Task: estimate the r2SCAN result for TaRhAl [Imma].
Answer: lowest optical phonon at the zone centre (negative if imaginary) 51.81 cm⁻¹

Task: estimate the LDA result for GeSb2Se4 [No. 166].
Answer: lowest optical phonon at the zone centre (negative if imaginary) 44.22 cm⁻¹

Task: estimate the r2SCAN result for zinc blende SiGe (+2.4% (111) biaxial strain).
Answer: lowest optical phonon at the zone centre (negative if imaginary) 393.9 cm⁻¹, mean lattice thermal conductivity at 300 K 105.0 W/(m K), lattice thermal conductivity across the c axis at 300 K 102.7 W/(m K), lattice thermal conductivity along the c axis at 300 K 109.6 W/(m K) and mean lattice thermal conductivity at 300 K with a single isotope of each element 159.1 W/(m K)

Task: estimate the MACE-MPA-0 (machine-learned potential) result for ZrRu3C [Pm-3m].
Answer: lowest optical phonon at the zone centre (negative if imaginary) 99.23 cm⁻¹